Formula  Space group  System  Theory  Result  expt.
B2BiO6Sb  No. 4  -  hybrid DFT (HSE06)  calculated minimum direct band gap 5.31 eV; calculated band gap including spin-orbit coupling 4.79 eV; mass per unit volume 2.97 g/cc; signed distance to the hull of all other phases (positive above) 41 meV/atom  -
AsFeLiO5  No. 13  -  r²SCAN+U  heat of formation -1.48 eV per atom  -
Ge4Pt4Sr  No. 137  -  DFT (r2SCAN)  V/N 18.9 A^3/atom  -
BNbNi  No. 63  (010) facet  RPBE  oxygen adsorption energy calculated with the RPBE functional -0.88 eV  -
RbF  Amm2  -  hybrid DFT (HSE06)  calculated energy gap 8.08 eV  RbF (Fm-3m): band gap = 10.4 eV
Ca2Ge2Sc3Si3  No. 63  -  DFT-PBE  net magnetic moment μ 0.00 μB per atom  -
BBeGdIr3  No. 194  -  DFT (r2SCAN)  mass per unit volume 15.19 g/cc; signed distance to the hull of all other phases (positive above) 15 meV/atom; cohesion energy 6.63 eV per atom; D(EF) 0.27 per eV per atom  -
Fe7Si2Ti  No. 166  -  r²SCAN+rVV10  V/N 11.1 A^3/atom  -